Simulation summary

With r²SCAN, we obtain for CsNiNp₂S₄ (space group Cmcm, orthorhombic) a N(E_F) including spin-orbit coupling of 0.36 per eV per atom.
With r²SCAN, we obtain for ordered Hf₀.₅Ti₀.₅W₂ (space group F-43m, cubic) a N(E_F) including spin-orbit coupling of 0.39 per eV per atom and an E_coh (SOC) of 6.89 eV per atom.
With r²SCAN, we obtain for HfTi₃Sb₂As₂ (space group P3m1, trigonal) a N(E_F) including spin-orbit coupling of 0.37 per eV per atom.
Calculations on Co₃Ir₂ (space group C2/m, monoclinic) with r²SCAN yield a N(E_F) including spin-orbit coupling of 1.10 per eV per atom and an E_coh (SOC) of 5.27 eV per atom.
Calculations on Ba₃MgSn (space group P2₁/c, monoclinic) with r²SCAN yield a N(E_F) including spin-orbit coupling of 0.59 per eV per atom.
Calculations on Ti₆PtSe₂ (space group P-62m, hexagonal) with r²SCAN yield a N(E_F) including spin-orbit coupling of 0.48 per eV per atom.
Calculations on Bi₆NbO₁₂ (space group R-3, rhombohedral) with r²SCAN yield a N(E_F) including spin-orbit coupling of 0.49 per eV per atom.
With r²SCAN, we obtain for Zr₂Au₃ (space group P4/nmm, tetragonal) a N(E_F) including spin-orbit coupling of 0.43 per eV per atom.